{"compound": "monoclinic HfSnPt₂Se₈", "space_group": "P2/m", "system": "vanadium dopant on a Hf site, site fraction 1/4", "method": "rVV10", "remark": "doubtful: the moment doesn't fit the electron count, so bands are partly filled on this k-mesh", "theoretical E_gap (HOMO-LUMO) [eV]": 0.000}
{"compound": "PbGe2Si5", "space_group": "Fmm2", "method": "optB88-vdW", "theoretical bandgap [eV]": 0.31}